DFT results

r²SCAN gives a trivalent silicon center (three Si-Si back bonds) plus added fluorine near the (001) Si/Al$_2$O$_3$ boundary (depth 0.9 Å in the Si, upper (001) face against Al$_2$O$_3$, interface 1) (remark: one site in one model; the site was built around H, so may be tight; a lower structure may be missing; the passivant also bonds to other atoms; not checked against measurements) an energy gain on capture of a free F atom (positive if bound) without change of the charge state 0 of 5.41 eV, a binding energy relative to an isolated F atom with the Fermi level at the Si valence band maximum (positive = bound) of 5.41 eV, a fluorine binding energy referenced to the free atom for a Fermi level in the middle of the silicon band gap (positive when bound) of 5.41 eV and a binding energy E$_b$ with respect to a free F atom (E$_F$ at the Si CBM, E$_b$ > 0 if bound) of 5.03 eV.
HSE gives a Si dangling bond (backed by two Si and one O) with added F near the interface of HfO2/SiO2 on Si(001) (depth 0.6 Å in the Si, upper (001) face against SiO$_2$, interface 1) (remark: one site in one model; the site was built around H, so may be tight; a lower structure may be missing; not checked against measurements) an energy gain on capture of a free F atom (positive if bound) without change of the charge state 0 of 5.97 eV, a binding energy relative to an isolated F atom with the Fermi level at the Si valence band maximum (positive = bound) of 5.56 eV, a fluorine binding energy referenced to the free atom for a Fermi level in the middle of the silicon band gap (positive when bound) of 5.97 eV and a binding energy E$_b$ with respect to a free F atom (E$_F$ at the Si CBM, E$_b$ > 0 if bound) of 5.97 eV.
HSE gives an O vacancy with added F near the interface of amorphous HfO2 on amorphous InGa3Zn2O8 (0.2 Å into the amorphous HfO2 from interface 1) (remark: one site in one model; includes a wider rearrangement of the stack; a lower structure may be missing; not checked against measurements) a binding energy with respect to atomic F (positive = exothermic binding) at E$_F$ = E$_V$ of amorphous InGa$_3$Zn$_2$O$_8$ of 1.49 eV, a binding energy of F relative to a free F atom (positive if bound), Fermi level at midgap of amorphous InGa$_3$Zn$_2$O$_8$ of 2.92 eV and a binding energy E$_b$ referenced to an isolated F atom, positive for a bound state, for the Fermi level at the conduction band minimum of amorphous InGa$_3$Zn$_2$O$_8$ of 4.35 eV.
r²SCAN predicts that near-interfacial V_O defect with one F atom added, a-SiO$_2$ on a-InGaZnO$_4$, model #2 (0.5 Å into the a-InGaZnO$_4$ from interface 2) (remark: one site in one model; the defect moves or rebonds away from this site; a lower structure may be missing; not checked against measurements) has a binding energy with respect to atomic F (positive = exothermic binding) at E$_F$ = E$_V$ of amorphous InGaZnO$_4$ of 3.35 eV, a binding energy of F relative to a free F atom (positive if bound), Fermi level at midgap of amorphous InGaZnO$_4$ of 4.10 eV and a binding energy E$_b$ referenced to an isolated F atom, positive for a bound state, for the Fermi level at the conduction band minimum of amorphous InGaZnO$_4$ of 4.86 eV.